DFT results

formula  space group  theory  remark  mean first-shell distance ⟨R⟩ for the Au site [angstrom]
Au5PS4Cl2  Cm  PBEsol  doubtful: a label or description may not fit the structure that was computed  2.530